Simulation summary

Task: estimate the ωB97M-V//ωB97X-D3(BJ) result for the gas-phase electron-impact dissociative ionization GaClI2 + e⁻ → I⁺ + GaClI + 2e⁻ (remark: not checked against measurements).
Answer: thermodynamic threshold energy at 0 K 13.05 eV

Task: estimate the RPBE//rev-vdW-DF2 result for Rh(PF3)3(a) → Rh(PF3)2(a) + PF3(a) on the rhodium (111) surface (remark: this method puts whole depositions too far uphill; a bond is so stretched that an adsorbate may be little more than its pieces).
Answer: energy change of the surface reaction, each species adsorbed on its own -0.56 eV

Q: What does DFT-r2SCAN give for an ordered alloy with Sn substituting for 1 of 32 Si atoms in silicon in Fd-3m, cubic (cell formula Si31Sn, SG I-43m, charge 0, tensile axis [111], other σij = 0)?
A: The lateral strain normal to both the tensile axis and [1-10] at 1% elongation is -0.2 %, the lateral strain normal to both the tensile axis and [1-10] at 2.5% elongation is -0.4 %, the lateral strain normal to both the tensile axis and [1-10] at 5% elongation is -0.7 %, the lateral strain normal to both the tensile axis and [1-10] at 7.5% elongation is -1.0 %, the lateral strain normal to both the tensile axis and [1-10] at 10% elongation is -1.2 % and the lateral strain normal to both the tensile axis and [1-10] at 12.5% elongation is -1.4 %.

Q: What does CCSD(T)//ωB97X-D3(BJ) give for the gas-phase dissociation MoCpBr → MoCp + Br (remark: not checked against measurements)?
A: The D_0 is 4.79 eV.

Task: estimate the optB88-vdW//rev-vdW-DF2 result for the reaction RuCl4* + Al* → RuCl3* + AlCl* on Ru(0001) (remark: this method puts whole depositions too far uphill).
Answer: energy change of the surface reaction, each species adsorbed on its own -0.23 eV

Q: What does HSE06 on r²SCAN+rVV10 geometries give for substitutional yttrium at the Hf site in the 180° polarization domain wall lying on (010) in Pca2_1 Hf0.5Zr0.5O2 (with the tetragonal pattern kept and the polar layers in register, cations ordered in planes that alternate along c, at +1% biaxial strain across the polar axis, charge -1, defect at (0, 0, 0) of the non-polar parent's cell, one defect per 53 Å² of wall) (remark: not checked against measurements; uncorrected for its images' field, which can attract the wall)?
A: The binding energy of the defect to the domain wall, positive for attraction is 0.004 eV and the abs(ΔE) between the two domains is 0.001 eV.

Task: estimate the PBE0-D3(BJ)//ωB97X-D3(BJ) result for the gas-phase dissociative electron attachment e⁻ + ZrCl3(NCO) → ZrCl3⁻ + NCO (remark: not checked against measurements; a ground state's spin is unsure).
Answer: thermodynamic threshold energy at 0 K 3.71 eV

Q: What does rev-vdW-DF2 give for the reaction MoO2F2* → MoOF2* + O* on Mo(111) (remark: this method missed its lab check)?
A: The Ea from the adsorbed reactant is 0.71 eV and the ETS relative to the gas-phase reactant is -4.78 eV.